Computed values

Crystal	Symmetry	System	Method	Remark	Result
potassium copper sulfide KCu$_3$S$_2$	#12	element: Cu, temperature: 600, vacancies: 0	PET-MAD, by classical dynamics	an upper limit	log10 of Cu's tracer diffusion coefficient (or its upper limit) at 600 K in the perfect crystal, in dynamics under a universal potential -7.90 cm²/s; log10 of Cu's ionic conductivity (or its upper limit) at 600 K in the perfect crystal, in dynamics under a universal potential -2.76 S/cm
thallium bismuth copper selenide Tl$_2$BiCu$_3$Se$_4$	#11	element: Cu, temperature: 600, vacancies: 0	PET-MAD, by classical dynamics	-	log10 of Cu's tracer diffusion coefficient (or its upper limit) at 600 K in the perfect crystal, in dynamics under a universal potential -5.02 cm²/s; log10 of Cu's ionic conductivity (or its upper limit) at 600 K in the perfect crystal, in dynamics under a universal potential -0.17 S/cm; activation energy of Cu's diffusion in the perfect crystal, in dynamics under a universal potential 0.12 eV
CuNb$_2$PS$_2$	#186	element: Cu, temperature: 600, vacancies: 0	PET-MAD, by classical dynamics	an upper limit	log10 of Cu's tracer diffusion coefficient (or its upper limit) at 600 K in the perfect crystal, in dynamics under a universal potential -6.01 cm²/s